Calculated properties

formula  symmetry  case  functional  remark  result
Si (Fd-3m) with Pb on 1.56% of the Si sites (7.7×10²⁰ cm⁻³)  -  periodic array of neutral dopants, at the undoped r2SCAN lattice, no spin-orbit coupling  TASK on r²SCAN geometries  not checked against measurements  number of free carriers each dopant contributes to the host bands 0.00
aqueous [MoO3(C6H5O)]⁻  -  tetrahedral, singlet, ligand bound by 1 phenolic O; ligand, in any protonation state: phenolate  ωB97M-V/SMD//B3LYP-D4 with no outer waters  -  orbital energy of the HOMO -8.607 eV; ε_LUMO (orbital may be diffuse) 0.877 eV; gas-to-solution transfer energy (continuum solvent model) -253.3 kJ mol⁻¹; dipole moment μ about the centre of mass 10.56 D
Zr on N's site in free-standing monolayer ZrNCl (β)  -  -  dielectric-dependent range-separated hybrid r²SCAN  an unsure charge correction; such values missed their lab check  ε(-1/-2) − E_v 4.02 eV; E_c − ε(-1/-2) -0.14 eV; vacuum-referenced (-1/-2) charge transition level -3.95 eV
monoclinic gallia  -  nitrogen substitutional on oxygen (N_O), 3-fold Ga-coordinated O site, mean distance 1.87 Å, total magnetic moment 1 μB for q = +2 and 0 μB for q = +1, metastable configuration for q = +2  DD-r²SCAN  such values missed their lab check  E_em for electron capture at q = +2 (vertical, if radiative) 3.30 eV
gaseous Fe(acac)⁻  -  quintet, anion of: (acetylacetonato)iron  PBE0-D3(BJ)//ωB97X-D3(BJ)  the triplet is spin-contaminated, so the true gap may differ much  E_el(S = 1) − E_el(S = 2) 0.08 eV
α-gallium mononitride  -  tungsten diffusing interstitially, path: the lowest for long-range travel within one plane, charge +2  r2SCAN  not checked against measurements  migration energy barrier 1.07 eV
the gas-phase protolysis WH2Cp2 + CH3OH → WH2(CH3O)Cp + CpH  -  -  transition-state theory with Eckart tunneling on PW6B95-D3(BJ)//ωB97X-D3(BJ)  the same calculation in ωB97M-V missed its lab check on rates; part of the path wasn't followed, so the barrier may be higher  common logarithm of the high-pressure limiting rate coefficient in cm³ molecule⁻¹ s⁻¹ at 100 °C -36.1; common logarithm of the high-pressure limiting rate coefficient in cm³ molecule⁻¹ s⁻¹ at 200 °C -31.6; common logarithm of the high-pressure limiting rate coefficient in cm³ molecule⁻¹ s⁻¹ at 300 °C -28.6; common logarithm of the high-pressure limiting rate coefficient in cm³ molecule⁻¹ s⁻¹ at 400 °C -26.5
amorphous ZrO2 between TiN(001) electrodes  -  Zr atom (bonded to 5 O at 1.98 to 2.29 Å and 1 N at 2.26 Å; 2.3 Å into the amorphous ZrO2 from the electrode's outer plane) in a stack  r2SCAN  one small model of the interface; the stack has a lower, rebuilt form  ground-state atoms-in-molecules (AIM) charge on Zr 2.57 e; number of screening electrons drawn onto the core-hole atom in states within roughly 1 eV of the Fermi energy 0.76
Al/Rh-terminated RhAl(110) with adsorbed AlH(CH3)  -  -  rev-vdW-DF2  this method missed its lab check; a bond is so stretched that an adsorbate may be little more than its pieces  E_form (ref. Al(s), CH4(g)) -1.36 eV
(111) SrTiO3/SrSnO3 perovskite SL  -  3/1 cation-plane sequence, zero-stress C2/m monodomain, pseudocubic convention a ≤ b ≤ c, fixed-strain response at 0 K  r²SCAN+rVV10 with PBEsol's Born charges and ε∞  this method missed its lab check; omits the quantum motion that keeps real SrTiO3 non-polar  ε_r (E ⊥ layers, between ±1 MV/cm) 57.5; ΔP_⊥ at an out-of-plane field of 1 MV/cm 5.00 μC/cm2; W_st (1 MV/cm, E ⊥ layers) 2.49 J/cm³
cobalt disilicide  Fm-3m  freestanding 1.13-nm-thick (110)-oriented thin film, 6-atomic-layer slab, ordered F adsorption on the top side at a coverage of 5 × 10¹⁴ atoms/cm², conduction along [1-10] at 300 K  r2SCAN  not checked against measurements  width-normalized ballistic conductance 8.62 G₀/nm; Sharvin conductance per unit area 0.592 ×10¹⁵ S/m²; ballistic conductance per area normalized to the bulk value 0.741; fraction of bulk conductivity at the same constant scattering time 0.512; G_bal/G_bal,clean along the same crystal direction 0.912
HfZrO4  Cmmm  interstitial Cr  r2SCAN  this charge state isn't settled  nearest-neighbour Cr–O distance, charge state +1 1.96 angstrom
one Mo atom adsorbed on 6% biaxially tensile-strained free-standing pristine graphene  -  transition-state structure for through-plane migration across the sheet  r²SCAN+rVV10  -  atom-to-midplane distance of the sheet 0.04 angstrom; net atomic charge of Mo from Bader analysis 1.50 e; Hirshfeld moment on Mo 1.26 Bohr magnetons; N↑ − N↓ 2 Bohr magnetons; r_min(Mo–C) 1.99 angstrom; sheet deformation energy 10.39 eV
H2/Rh(111) adsorption system  -  -  rev-vdW-DF2  -  ΔZPE_ads 0.07 eV; net QTAIM charge on the adsorbate 0.02 e; adsorption-induced work function change at a coverage of one adsorbate per 1.01 nm² -0.20 eV; wavenumber of the stiffest harmonic adsorbate mode 2208 cm-1
RuSi  Pm-3m  interstitial H, most stable site, H next to 2 Ru and 2 Si  r2SCAN  rough, from a coarse k-mesh  relaxation volume 4.8 Å^3
scission of CH2C(CH2)NC(CH3)NC(CH2)CH2* into CH2C(CH)NC(CH3)NC(CH2)CH2* and H* on the (100) face of the δ phase of Ni2Si terminated by Ni (axes b < a < c)  -  -  harmonic transition-state theory on RPBE//rev-vdW-DF2  -  log10 k_fwd (s⁻¹) at 200 °C 3.7; log10 k_fwd (s⁻¹) at 300 °C 5.3; log10 k_fwd (s⁻¹) at 400 °C 6.4; log₁₀(k_−1/s⁻¹), reverse step, per site with θ = 1 for each reacting adsorbate, T = 300 °C 9.6
polar orthorhombic (Pca21) ZrO2 with Si on 3.12% of the cation sites  -  stress-free, one quasi-random Zr31SiO64 cell, uniform polarization reversal through the tetragonal structure  LDA  not checked against measurements  polarisation switching barrier 16.1 meV per formula unit; reaction energy of polarization switching, E_final − E_initial, without dopant rearrangement 0.2 meV per formula unit; switched charge density along c divided by two (P_s) 51.3 μC/cm2
clean In2O3(111) surface of the bixbyite phase  -  reaction In(Me2amd)* + H(Me2amd)(g) → In(Me2amd)2* + H* (on O) (Me2amd = N,N'-dimethylacetamidinate) at a top In atom (originally bonded to 5 O), surface area of 1.78 nm² per cell  rev-vdW-DF2//r²SCAN+rVV10  not checked against measurements; a state may be metastable  reaction energy of the ligand's uptake -0.13 eV
dimerized Si(100) (2×1) with a monolayer of H, one on each dimer atom  -  O atom (in O3Ru; bonded to Ru, and to 2 Si of the surface; one of 2 alike) of reacted RuO4 (split into O2Ru (on Si) and 2 × O (on Si)), θ = 0.85 nm⁻²  r²SCAN ΔSCF on r²SCAN+rVV10 geometries  not checked against measurements; other products may be lower  ΔBE(O 1s) vs. O bonded to Ru in RuO4(g) -3.04 eV; initial-state term of ΔE_B(O 1s) relative to O attached to Ru in RuO4 gas -1.47 eV; core-hole screening part of the O 1s CLS relative to O bonded to Ru in an isolated RuO4 molecule -1.57 eV
indium zinc oxide (amorphous, 1 In per 3 Zn)  -  O atom (bonded to 2 In and 2 Zn; 2.91 Å from the defect) at an O vacancy holding one H (charge +1; as H on metal; the missing O was bonded to 2 In and 2 Zn; nearest metals Zn at 1.8 Å, Zn at 2.3 Å, In at 2.5 Å, In at 2.6 Å and Zn at 2.8 Å)  HSE06 on r²SCAN geometries  such values missed their lab check; a learned potential made the glass  nuclear quadrupole coupling constant C_Q of ¹⁷O -3.83 MHz
densified amorphous SiO2 network  -  one Ne atom, at one supercell's bottleneck, ringed by 8 Si and 8 O atoms and centred 1.85 Å from the nearest atom of the empty host, with a closest Ne–O contact of 2.28 Å  rev-vdW-DF2 on r²SCAN+rVV10 geometries  not checked against measurements; the glass is a bond-switching model  E_a for permeation (highest transition state on the easiest route through the glass vs. the free gas) 1.07 eV; activation energy for diffusion, from the most stable site to the top of the easiest path through the glass 1.17 eV
free pair of neutral manganese and rhodium atoms  -  lowest-energy electronic solution found, vs. two non-interacting atoms  scalar-relativistic LDA  not checked against measurements  interatomic potential at 0.6 Å 988.9 eV; interatomic potential at 0.7 Å 533.9 eV; interatomic potential at 0.8 Å 299.6 eV; interatomic potential at 0.9 Å 174.1 eV; interatomic potential at 1 Å 102.7 eV; interatomic potential at 1.1 Å 59.78 eV
amorphous InGaZnO4 (cooled at 3 K/ps)  -  O atom (bonded to 1 In, 1 Ga and 1 Zn; 2.82 Å from the defect) at an O vacancy holding one H (charge +1; as H on metal; the missing O was bonded to 3 In; nearest metals In at 2.1 Å, In at 2.1 Å, In at 2.2 Å, Zn at 2.9 Å and Ga at 3.4 Å)  r2SCAN  not checked against measurements; a learned potential made the glass; without the cell's charged background, about 0.2 eV higher per unit of positive charge; with the core hole its sign may differ  O 1s binding energy shift without final-state effects, relative to the O average in the defect-free film -0.06 eV; change in the atom's initial-state O 1s binding energy on introducing the defect 0.34 eV
alpha-aluminium oxide  R-3c  interstitial ruthenium atom (Ru_i), total spin moment of 1 μB in the +3 charge state and 0 μB in the +2 charge state, with a metastable structure in the +3 charge state  r2SCAN  -  mass-weighted displacement ΔQ between charge states +3 and +2 0.94 amu^½ Å; maximum atomic displacement between charge states +3 and +2 0.08 angstrom